{"compound": "the reaction NiCp(NO)* → Ni(NO)* + (Cp)* on Ni-terminated δ-Ni2Si(100) (axes b < a < c) precovered with 22.9 Ni per nm²", "system": "1.05 nm² cell", "method": "rev-vdW-DF2", "remark": "this method missed its lab check on clean surfaces' barriers; the saddle has no imaginary mode on a rigid slab", "activation energy from the adsorbed reactant [eV]": 0.18, "Ea,app (from the gas-phase reactant) [eV]": -3.61}
{"compound": "Zn_2 cluster adsorbed on Cu(111)", "system": "lowest total energy among the structures sampled, no cluster-surface reaction", "method": "RPBE", "remark": "the same calculation in r2SCAN+rVV10 missed its lab check", "energy released per atom when isolated adatoms aggregate into the cluster (positive if exothermic) [eV]": -0.04, "energy required to detach a single atom from the cluster onto the bare surface as an isolated adatom [eV]": -0.08, "formation energy per metal atom (reference: bulk metal) [eV]": 0.05, "binding energy per atom relative to free atoms (positive = bound) [eV]": 0.69}